First-principles data

1. YPt5As [#123], neutral missing Y atom (v(Y)), 28-atom supercell, elemental reference states: GGA-PBEsol E_f 5.6 eV
2. In2Al2PAs3 [#38], neutral Al-on-P antisite (Al(P)), 32-atom supercell, elemental reference states: HSE (remark: doubtful: it includes the strain energy of another functional's geometry) E_f 3.4 eV
3. CrZnSF5 [#1], neutral O interstitial (O(i)), 32-atom supercell, elemental reference states: HSE E_f -1.8 eV
4. Hg2Zn2Se3Te [P-4m2], neutral Se-on-Te antisite, 32-atom cell, from the pure elements: GGA-PBEsol E_f -0.3 eV
5. La2Pt3NiSi4 [#115], neutral Pt-on-La antisite (Pt(La)), 30-atom supercell, elemental reference states: BEEF-vdW (remark: doubtful: it includes the strain energy of another functional's geometry) E_f 3.5 eV
6. Sr2CoAuN [#123], neutral missing Co atom (v(Co)), 30-atom supercell, elemental reference states: r2SCAN+rVV10 (remark: doubtful: it includes the strain energy of another functional's geometry) E_f 0.7 eV
7. Re3P4 [#2], neutral missing P atom (v(P)) (next to 5 Re), supercell of 35 atoms, under rhenium-rich conditions: PET-OMat-S (machine-learned potential) E_f 2.2 eV
8. La2CdZnAs2O2 [#115], neutral missing As atom (v(As)), 32-atom supercell, elemental reference states: GGA-PBEsol (remark: doubtful) E_f 1.5 eV